Computed values

Cu2HgAl2S5 in Cc / HSE (remark: doubtful: it includes the strain energy of another functional's geometry) / energy measured from that of the Cm ordering with an unlike-pair fraction of 68% 33.98 meV/atom